Computed values

HgAl2S4(110) surface (I-42m, No. 121) (slab: large) was studied in r2SCAN+rVV10, where its ΔE_ads(NH3) with the XC functional of this run equals -1.44 eV.